r2SCAN with spin–orbit coupling gives electrons in Ir2ZnB2 [I4/mmm] (remark: The undoped crystal's own electrons and holes change the coefficient by 10 μV/K or more up to 10²¹ per cm³ at 300 K, up to 10²¹ at 600 K and up to 10²¹ at 900 K, and the second set's often at heavier doping and lower temperature too. Those values, of which some even have their sign reversed, hang on the overlap, and on giving electrons and holes the same relaxation time. r2SCAN can close a real gap. HSE06 gives these bands no gap) a Seebeck coefficient at 900 K (doping 1e+18 per cm³) of 7 μV/K, a Seebeck coefficient at 900 K (doping 1e+19 per cm³) of 7 μV/K, a Seebeck coefficient at 900 K (doping 1e+20 per cm³) of 5 μV/K and a Seebeck coefficient at 900 K (doping 1e+21 per cm³) of -13 μV/K.
HSE06 with spin–orbit coupling gives holes in Te4O9 [R-3] a Seebeck coefficient at 900 K (doping 1e+18 per cm³) of 796 μV/K, a Seebeck coefficient at 900 K (doping 1e+19 per cm³) of 598 μV/K, a Seebeck coefficient at 900 K (doping 1e+20 per cm³) of 400 μV/K and a Seebeck coefficient at 900 K (doping 1e+21 per cm³) of 202 μV/K.